Computed values

1. amorphous Ga-Zn oxide (Ga:Zn = 1:1), Zn atom (bonded to 5 O; to 4 O without the defect; 3.19 Å from the defect) at interstitial H (charge -1; as a hydroxyl; nearest metals Ga at 2.5 Å, Zn at 2.6 Å, Zn at 2.8 Å, Zn at 2.8 Å and Ga at 3.1 Å): HSE06 on r²SCAN geometries (remark: such values missed their lab check; a learned potential made the glass; metals trap two of the electrons; includes a lasting rearrangement of the glass) quadrupole coupling C_Q of ⁶⁷Zn 23.9 MHz
2. amorphous GaZnO_x (Ga/Zn = 1/2), Zn atom (bonded to 4 O at 1.92 to 2.02 Å), defect-free quenched configuration #7: r²SCAN (remark: such values missed their lab check; a learned potential made the glass) quadrupole coupling C_Q of ⁶⁷Zn 22.6 MHz, field-gradient asymmetry η 0.83
3. amorphous InZnO_x (In/Zn = 1/3), Zn atom (bonded to 4 O; 3.00 Å from the defect) at an O vacancy with one H 3.4 Å away (charge -1; as H on metal; the missing O was bonded to 3 In and 1 Zn; the metals nearest to the vacant site are In at 1.7 Å, Zn at 2.0 Å, Zn at 2.2 Å, Zn at 2.7 Å and Zn at 3.0 Å): HSE06 on r²SCAN geometries (remark: such values missed their lab check; a learned potential made the glass; it may ionize in a larger cell; metals trap two of the electrons, and in HSE06 such forms are almost never as stable as charge +1) quadrupole coupling C_Q of ⁶⁷Zn -21.7 MHz
4. amorphous InZnO_x (In/Zn = 1/5), Zn atom (bonded to 4 O; 3.35 Å from the defect) at an O vacancy holding two H (charge +2; as one H on metal and a hydroxyl; the missing O was bonded to 2 In and 2 Zn; nearest metals Zn at 1.8 Å, In at 2.4 Å, In at 2.4 Å, Zn at 2.8 Å and Zn at 3.6 Å): LAK on r²SCAN geometries (remark: such values missed their lab check; a learned potential made the glass) quadrupole coupling C_Q of ⁶⁷Zn -22.0 MHz
5. amorphous GaZnO_x (Ga/Zn = 2/1), Zn atom (bonded to 4 O at 1.93 to 2.02 Å), defect-free quenched configuration #3: HSE06 on r²SCAN geometries (remark: such values missed their lab check; a learned potential made the glass) quadrupole coupling C_Q of ⁶⁷Zn 23.8 MHz
6. amorphous GaZnO_x (Ga/Zn = 1/5), Zn atom (bonded to 4 O at 1.87 to 2.27 Å), defect-free quenched configuration #7: HSE06 on r²SCAN geometries (remark: such values missed their lab check; a learned potential made the glass) quadrupole coupling C_Q of ⁶⁷Zn 39.6 MHz
7. a-InGaZnO (In:Ga:Zn = 1:3:6), Zn atom (bonded to 4 O at 1.93 to 1.98 Å), defect-free quenched configuration #6: HSE06 on r²SCAN geometries (remark: such values missed their lab check; a learned potential made the glass) quadrupole coupling C_Q of ⁶⁷Zn -16.5 MHz
8. a-InGaZnO (In:Ga:Zn = 3:2:1), Zn atom (bonded to 4 O at 1.93 to 2.11 Å), defect-free quenched configuration #3: r²SCAN (remark: such values missed their lab check; a learned potential made the glass) quadrupole coupling C_Q of ⁶⁷Zn 20.8 MHz, field-gradient asymmetry η 0.38
9. a-InGaZnO (In:Ga:Zn = 2:1:1), Zn atom (neighbours O at 1.98, 2.01, 2.08 and 2.12 Å; H at 1.68 Å; nearest metal Zn at 2.74 Å; 1.68 Å from the defect) at an O vacancy holding one H (charge -1; as H on metal; the missing O was bonded to 1 In, 1 Ga and 1 Zn; nearest metals Ga at 1.5 Å, In at 1.9 Å, Zn at 2.4 Å, Ga at 3.4 Å and Ga at 3.6 Å): HSE06 on r²SCAN geometries (remark: such values missed their lab check; a learned potential made the glass; it may ionize in a larger cell; metals trap two of the electrons, and in HSE06 such forms are almost never as stable as charge +1) quadrupole coupling C_Q of ⁶⁷Zn 12.1 MHz, field-gradient asymmetry η 0.65
10. amorphous InZnO_x (In/Zn = 1/1), Zn atom (bonded to 4 O; 2.47 Å from the defect) at interstitial H (charge +1; as a hydroxyl; nearest metals Zn at 2.5 Å, Zn at 2.5 Å, In at 2.6 Å, Zn at 2.9 Å and Zn at 2.9 Å): LAK on r²SCAN geometries (remark: such values missed their lab check; a learned potential made the glass) quadrupole coupling C_Q of ⁶⁷Zn -25.9 MHz
11. amorphous InZnO_x (In/Zn = 2/1), Zn atom (bonded to 4 O; 3.10 Å from the defect) at two interstitial H from a split H2 (charge 0; as one H on metal and a hydroxyl; the metals nearest to either H are Zn at 1.7 Å, In at 2.1 Å, In at 2.6 Å, In at 2.8 Å and In at 2.9 Å): r²SCAN (remark: such values missed their lab check; a learned potential made the glass; the sign means little, as η is near 1) quadrupole coupling C_Q of ⁶⁷Zn -16.7 MHz, field-gradient asymmetry η 0.93
12. amorphous InZnO_x (In/Zn = 1/2), Zn atom (bonded to 4 O; 3.71 Å from the defect) at interstitial H (charge +1; as a hydroxyl; nearest metals Zn at 2.4 Å, Zn at 2.4 Å, Zn at 2.5 Å, Zn at 2.6 Å and In at 2.8 Å): LAK on r²SCAN geometries (remark: such values missed their lab check; a learned potential made the glass) quadrupole coupling C_Q of ⁶⁷Zn -17.2 MHz
13. a-InGaZnO (In:Ga:Zn = 1:1:2), Zn atom (neighbours O at 1.90, 1.94 and 2.05 Å; H at 1.68 Å; nearest metal Zn at 2.74 Å; 1.68 Å from the defect) at an O vacancy holding two H (charge +2; as one H on metal and a hydroxyl; the missing O was bonded to 1 In, 1 Ga and 2 Zn; nearest metals Zn at 2.0 Å, Zn at 2.0 Å, In at 2.2 Å, Ga at 2.4 Å and Zn at 3.4 Å): HSE06 on r²SCAN geometries (remark: such values missed their lab check; a learned potential made the glass) quadrupole coupling C_Q of ⁶⁷Zn 20.3 MHz, field-gradient asymmetry η 0.49
14. a-InGaZnO (In:Ga:Zn = 2:1:2), Zn atom (bonded to 4 O; 3.90 Å from the defect) at an O vacancy holding one H (charge +1; as H on metal; the missing O was bonded to 1 In and 3 Zn; nearest metals Zn at 1.9 Å, Zn at 2.3 Å, Zn at 2.5 Å, In at 2.8 Å and Zn at 3.8 Å): r²SCAN (remark: such values missed their lab check; a learned potential made the glass) quadrupole coupling C_Q of ⁶⁷Zn 15.3 MHz, field-gradient asymmetry η 0.60
15. a-InGaZnO (In:Ga:Zn = 1:2:1), Zn atom (bonded to 5 O at 1.93 to 2.15 Å), defect-free quenched configuration #6: r²SCAN (remark: such values missed their lab check; a learned potential made the glass) quadrupole coupling C_Q of ⁶⁷Zn 23.6 MHz, field-gradient asymmetry η 0.47
16. a-InGaZnO (In:Ga:Zn = 2:1:3), Zn atom (bonded to 4 O; 3.74 Å from the defect) at interstitial H (charge +1; as a hydroxyl; nearest metals Zn at 2.2 Å, Zn at 2.4 Å, Zn at 2.4 Å, Zn at 2.5 Å and Zn at 3.2 Å): r²SCAN (remark: such values missed their lab check; a learned potential made the glass; includes a lasting rearrangement of the glass) quadrupole coupling C_Q of ⁶⁷Zn 16.9 MHz, field-gradient asymmetry η 0.87
17. a-InGaZnO (In:Ga:Zn = 1:4:1), Zn atom (bonded to 4 O; 3.80 Å from the defect) at an O vacancy holding two H (charge +2; as one H on metal and a hydroxyl; the missing O was bonded to 3 Ga; nearest metals Ga at 1.5 Å, Zn at 2.9 Å, Ga at 3.0 Å, Ga at 3.0 Å and Ga at 3.0 Å): HSE06 on r²SCAN geometries (remark: such values missed their lab check; a learned potential made the glass; includes a lasting rearrangement of the glass) quadrupole coupling C_Q of ⁶⁷Zn -21.8 MHz
18. a-InGaZnO (In:Ga:Zn = 5:1:6), Zn atom (bonded to 4 O; 3.89 Å from the defect) at an O vacancy holding one H (charge -1; as H on metal; the missing O was bonded to 2 In and 1 Ga; nearest metals Ga at 1.6 Å, In at 1.7 Å, In at 2.4 Å, Zn at 3.3 Å and Zn at 3.7 Å): LAK on r²SCAN geometries (remark: such values missed their lab check; a learned potential made the glass; it may ionize in a larger cell; metals trap two of the electrons, and in HSE06 such forms are almost never as stable as charge +1) quadrupole coupling C_Q of ⁶⁷Zn -23.9 MHz